Calculated properties

Crystal & Space group & System & Method & Remark & DOS near EF (about ±0.2 eV) [states/eV per atom] \\
\hline
Na4AgAlSn2 & C2/m & -1% uniaxial strain along [001] & GGA-PBEsol & doubtful & 0.155 \\